Computed values

PBEsol run on a single Mo adatom on Cu(110) (remark: the same calculation in r2SCAN+rVV10 missed its lab check on barriers; the adatom is metastable, as it's lower once it enters or rearranges the surface; functionals disagree on its spin) finished: ΔE_hop, easy direction = 0.183 eV, surface migration energy by the hopping mechanism, second easiest direction = 1.656 eV, E_a for exchange with a surface atom = 0.161 eV